{"formula": "NiAs-type CrSb", "case": "(10-10)-oriented surface, 13.9 Å film", "xc": "r2SCAN", "remark": "doubtful: a reported test of magnetic order or of stability may not show what is said of it", "spin polarisation near the Fermi level [%]": 72.25}